Calculated properties

- KHCl2 (space group R-3m): BEEF-vdW ΔE_f -1.31 eV atom⁻¹